DFT results

Compound & Space group & System & Functional & Density of electronic states g(E) within roughly 0.2 eV on either side of the Fermi level [states/eV per atom] \\
\hline
CoNbGe2 & P4/nmm & (100) surface, 9.2 Å film & r2SCAN & 0.557 \\